- tungsten molybdenum sulfide WMo3S8 in Pmm2, +3% biaxial strain in the (010) plane: r2SCAN+rVV10 calculated smallest direct gap 1.137 eV